{"compound": "Al2Cu4TiSc", "space_group": "I41/amd", "method": "DFT (r2SCAN)", "PDOS(E_F) of scandium 3d orbitals per eV per atom of Sc": 0.51, "PDOS(E_F) of titanium 3d orbitals per eV per atom of Ti": 0.63, "PDOS(E_F) of copper 3d orbitals per eV per atom of Cu": 0.071, "PDOS(E_F) of aluminum 3p orbitals per eV per atom of Al": 0.20}
{"compound": "ZnSc3N", "space_group": "Imma", "method": "DFT (r2SCAN)", "PDOS(E_F) of scandium 3d orbitals per eV per atom of Sc": 0.16, "PDOS(E_F) of zinc 3d orbitals per eV per atom of Zn": 0.005, "PDOS(E_F) of nitrogen 2p orbitals per eV per atom of N": 0.004}
{"compound": "Al20Ti2Yb", "space_group": "Fd-3m", "method": "DFT (r2SCAN)", "PDOS(E_F) of ytterbium 5d orbitals per eV per atom of Yb": 0.26, "PDOS(E_F) of ytterbium 4f orbitals per eV per atom of Yb": 0.59, "PDOS(E_F) of titanium 3d orbitals per eV per atom of Ti": 0.57, "PDOS(E_F) of aluminum 3p orbitals per eV per atom of Al": 0.21}
{"compound": "Pd5RhLa6", "space_group": "Immm", "method": "DFT (r2SCAN)", "PDOS(E_F) of lanthanum 5d orbitals per eV per atom of La": 0.85, "PDOS(E_F) of lanthanum 4f orbitals per eV per atom of La": 0.095, "PDOS(E_F) of rhodium 4d orbitals per eV per atom of Rh": 0.28, "PDOS(E_F) of palladium 4d orbitals per eV per atom of Pd": 0.16}
{"compound": "Pd3RhY4", "space_group": "Pmm2", "method": "DFT (r2SCAN)", "PDOS(E_F) of yttrium 4d orbitals per eV per atom of Y": 0.82, "PDOS(E_F) of rhodium 4d orbitals per eV per atom of Rh": 0.27, "PDOS(E_F) of palladium 4d orbitals per eV per atom of Pd": 0.10}
{"compound": "Zn3Cu8Y", "space_group": "P3m1", "method": "DFT (r2SCAN)", "PDOS(E_F) of yttrium 4d orbitals per eV per atom of Y": 0.98, "PDOS(E_F) of copper 3d orbitals per eV per atom of Cu": 0.096, "PDOS(E_F) of zinc 3d orbitals per eV per atom of Zn": 0.008}
{"compound": "Sn4AgRh2", "space_group": "R-3m", "method": "DFT (r2SCAN)", "PDOS(E_F) of rhodium 4d orbitals per eV per atom of Rh": 0.39, "PDOS(E_F) of silver 4d orbitals per eV per atom of Ag": 0.058, "PDOS(E_F) of tin 5s orbitals per eV per atom of Sn": 0.055, "PDOS(E_F) of tin 5p orbitals per eV per atom of Sn": 0.36}
{"compound": "BaPt2Si4", "space_group": "I4/mmm", "method": "DFT (r2SCAN)", "PDOS(E_F) of barium 5d orbitals per eV per atom of Ba": 0.41, "PDOS(E_F) of platinum 5d orbitals per eV per atom of Pt": 0.31, "PDOS(E_F) of silicon 3p orbitals per eV per atom of Si": 0.41}